Calculations on the 96 O atoms in amorphous InGaZnO4 cooled from the melt at 3 K/ps (pristine structure from quench run 7) with DFT (r2SCAN) (remark: such values missed their lab check; a learned potential made the glass) yield an avg. ¹⁷O QCC magnitude (C_Q, all sites) of 3.66 MHz, a magnitude of the ¹⁷O quadrupole coupling constant C_Q averaged over the 47 atoms with 3 metal nearest neighbors of 4.82 MHz and a magnitude of the ¹⁷O quadrupole coupling constant C_Q averaged over the 47 atoms with 4 metal nearest neighbors of 2.53 MHz.